DFT results

Within r2SCAN meta-GGA, AlMnAg2S4 in No. 5 is found to have a magnetic moment of 0.5 μB/atom.

Within DFT (PBEsol), RhFe4Zr5 in No. 123 is found to have a magnetic moment of 0.1 μB/atom.

Within DFT (PBEsol), the (110) facet of NiPt2Fe3 in No. 123 (film thickness 7.5 Å) is found to have a magnetic moment of 1.7 μB/atom.

Al3Fe2Ru in No. 123 was studied in DFT (PBEsol), where its magnetic moment equals 0.3 μB/atom.